zinc blende GaN with Mg on 4.17% of the cation sites and O on 4.17% of the anion sites, stress-free, one quasi-random Ga46Mg2N46O2 cell | r²SCAN+rVV10 | mean Bader net atomic charge on gallium: 1.66 e | mean Bader net atomic charge on magnesium: 1.70 e | mean Bader net atomic charge on nitrogen: -1.67 e | mean Bader net atomic charge on oxygen: -1.41 e
tetragonal (P42/nmc) Hf0.75Zr0.25O2 with Ga on 6.25% of the cation sites and compensating vacancies on 1.56% of the O sites, stress-free, one quasi-random Hf23Zr7Ga2O63 cell | r²SCAN+rVV10 (remark: the tetragonal cell is distorted, and is tetragonal only on average) | mean Bader net atomic charge on gallium: 1.97 e | mean Bader net atomic charge on hafnium: 2.73 e | mean Bader net atomic charge on zirconium: 2.70 e | mean Bader net atomic charge on oxygen: -1.36 e
polar orthorhombic (Pca21) Hf0.5Zr0.5O2 with Ga on 6.25% of the cation sites and compensating vacancies on 1.56% of the O sites, clamped to the polar phase's (111) plane at +1% biaxial strain, in its own lowest orientation, one quasi-random Hf15Zr15Ga2O63 cell | r²SCAN+rVV10 | mean Bader net atomic charge on gallium: 2.00 e | mean Bader net atomic charge on hafnium: 2.73 e | mean Bader net atomic charge on zirconium: 2.69 e | mean Bader net atomic charge on oxygen: -1.35 e
h-BN-like layered hexagonal GaN (layers held flat), epitaxial constraint: wurtzite-phase (0001), biaxial strain +1% | r²SCAN+rVV10 | mean Bader net atomic charge on gallium: 1.71 e | mean Bader net atomic charge on nitrogen: -1.71 e
Zn-Si codoped zincblende GaN with 4.17% and 4.17% of the cations replaced, respectively, cell and ions relaxed to zero stress, single Ga44Zn2Si2N48 SQS cell | r²SCAN+rVV10 | mean Bader net atomic charge on gallium: 1.66 e | mean Bader net atomic charge on silicon: 3.14 e | mean Bader net atomic charge on zinc: 1.11 e | mean Bader net atomic charge on nitrogen: -1.69 e
layered hexagonal (held flat) GaN with Yb on 25% of the cation sites, stress-free, one quasi-random Ga36Yb12N48 cell | r²SCAN+rVV10 | mean Bader net atomic charge on gallium: 1.66 e | mean Bader net atomic charge on ytterbium: 1.94 e | mean Bader net atomic charge on nitrogen: -1.73 e
Hf0.5Zr0.5O2 in the antipolar Pbca structure, dual-substituted on the cation sublattice with 12.5% Ga and 12.5% Ta, cell and ions relaxed to zero stress, single Hf12Zr12Ga4Ta4O64 SQS cell | r²SCAN+rVV10 | mean Bader net atomic charge on gallium: 2.02 e | mean Bader net atomic charge on hafnium: 2.73 e | mean Bader net atomic charge on zirconium: 2.69 e | mean Bader net atomic charge on tantalum: 3.04 e | mean Bader net atomic charge on oxygen: -1.33 e
GaN:Mg,Hf (16.7 and 16.7 cat%, respectively), layered hexagonal structure with the layers fixed flat, cell and ions relaxed to zero stress, single Ga32Mg8Hf8N48 SQS cell | r²SCAN+rVV10 | mean Bader net atomic charge on gallium: 1.68 e | mean Bader net atomic charge on magnesium: 1.71 e | mean Bader net atomic charge on hafnium: 2.36 e | mean Bader net atomic charge on nitrogen: -1.80 e
polar orthorhombic (Pca21) Hf0.5Zr0.5O2 with Ga on 12.5% of the cation sites and compensating vacancies on 3.12% of the O sites, (001) film at +2% biaxial strain, one quasi-random Hf14Zr14Ga4O62 cell | r²SCAN+rVV10 (remark: the polar phase is strongly distorted) | mean Bader net atomic charge on gallium: 1.99 e | mean Bader net atomic charge on hafnium: 2.72 e | mean Bader net atomic charge on zirconium: 2.69 e | mean Bader net atomic charge on oxygen: -1.35 e
zincblende GaN with 12.5% Si and 4.17% charge-compensating vacancies on the cation sublattice, cell and ions relaxed to zero stress, single Ga40Si6N48 SQS cell | r²SCAN+rVV10 | mean Bader net atomic charge on gallium: 1.66 e | mean Bader net atomic charge on silicon: 3.15 e | mean Bader net atomic charge on nitrogen: -1.78 e
sphalerite-structure Ga0.75Sc0.25N:Al (16.7 at.% of cations), cell and ions relaxed to zero stress, single Ga28Sc12Al8N48 SQS cell | r²SCAN+rVV10 | mean Bader net atomic charge on gallium: 1.62 e | mean Bader net atomic charge on scandium: 1.88 e | mean Bader net atomic charge on aluminum: 2.49 e | mean Bader net atomic charge on nitrogen: -1.83 e
random wurtzite Ga0.917Sc0.083N alloy | r2SCAN | average Bader atomic charge of Ga: 1.66 e | average Bader atomic charge of Sc: 1.90 e | average Bader atomic charge of N: -1.68 e
w-Ga0.75Sc0.25N:Lu with Lu at 16.7% of cation sites, cell and ions relaxed to zero stress, single Ga28Sc12Lu8N48 SQS cell | r²SCAN+rVV10 | mean Bader net atomic charge on gallium: 1.63 e | mean Bader net atomic charge on lutetium: 1.94 e | mean Bader net atomic charge on scandium: 1.89 e | mean Bader net atomic charge on nitrogen: -1.75 e
wurtzite GaN with Sr on 4.17% of the cation sites and Zr on 4.17% of the cation sites, stress-free, one quasi-random Ga44Sr2Zr2N48 cell | r²SCAN+rVV10 | mean Bader net atomic charge on gallium: 1.65 e | mean Bader net atomic charge on strontium: 1.44 e | mean Bader net atomic charge on zirconium: 2.32 e | mean Bader net atomic charge on nitrogen: -1.67 e
Er-doped rocksalt GaN with 50% of the cation sites substituted, cell and ions relaxed to zero stress, single Ga24Er24N48 SQS cell | r²SCAN+rVV10 | mean Bader net atomic charge on gallium: 1.58 e | mean Bader net atomic charge on erbium: 1.95 e | mean Bader net atomic charge on nitrogen: -1.76 e
yttrium-doped GaN, hexagonal BN-like polymorph with planarity enforced, 41.7% cation-site doping, cell and ions relaxed to zero stress, single Ga28Y20N48 SQS cell | r²SCAN+rVV10 | mean Bader net atomic charge on gallium: 1.60 e | mean Bader net atomic charge on yttrium: 1.99 e | mean Bader net atomic charge on nitrogen: -1.76 e